First-principles data

r2SCAN predicts that an O atom (bonded to 4 In; 3.77 Å from the defect) at interstitial H (charge +1; as a hydroxyl; nearest metals In at 2.9 Å, In at 2.9 Å, In at 2.9 Å, In at 3.1 Å and In at 3.1 Å) in amorphous-phase In2O3 (remark: such values missed their lab check; a learned potential made the glass) has a quadrupole coupling C_Q of ¹⁷O of 1.09 MHz and a field-gradient asymmetry η of 0.50.

HSE06 on r2SCAN geometries gives an O atom (bonded to 3 In and 1 Ga; 3.10 Å from the defect) at an O vacancy holding one H (charge -1; as H on metal; the missing O was bonded to 4 In; nearest metals In at 1.9 Å, In at 2.0 Å, In at 2.5 Å, In at 2.7 Å and Ga at 3.6 Å) in InGaZnO4 in a low-density amorphous state at 5.53 g/cm³ (remark: such values missed their lab check; a learned potential made the glass; metals trap two of the electrons, and in HSE06 such forms are almost never as stable as charge +1; includes a lasting rearrangement of the glass; the sign means little, as η is near 1) a quadrupole coupling C_Q of ¹⁷O of -2.19 MHz.

r2SCAN predicts that an O atom (bonded to 2 In, 1 Ga and 1 Zn; 3.26 Å from the defect) at an O vacancy (charge +2; the missing O was bonded to 1 In and 3 Zn; nearest metals Zn at 2.0 Å, In at 2.3 Å, Zn at 2.4 Å, Zn at 2.5 Å and In at 3.6 Å) in amorphous indium gallium zinc oxide with an atomic ratio of In:Ga:Zn = 5:1:6 (remark: such values missed their lab check; a learned potential made the glass) has a quadrupole coupling C_Q of ¹⁷O of 2.32 MHz and a field-gradient asymmetry η of 0.54.

LAK on r2SCAN geometries predicts that an O atom (bonded to 2 In and 2 Zn at 1.94 to 2.16 Å) in amorphous indium gallium zinc oxide with an atomic ratio of In:Ga:Zn = 3:1:2 (defect-free, melt-quenched sample 5) (remark: such values missed their lab check; a learned potential made the glass) has a quadrupole coupling C_Q of ¹⁷O of -1.68 MHz.

LAK on r2SCAN geometries gives an O atom (bonded to 3 In and 1 Ga; 3.89 Å from the defect) at interstitial H (charge -1; as H on metal; nearest metals In at 1.8 Å, In at 2.1 Å, Zn at 2.5 Å, Ga at 2.5 Å and Zn at 3.2 Å) in amorphous In-Ga-Zn oxide (In:Ga:Zn = 4:2:3) (remark: such values missed their lab check; a learned potential made the glass; usually not the lowest form at this charge; the sign means little, as η is near 1) a quadrupole coupling C_Q of ¹⁷O of 0.89 MHz.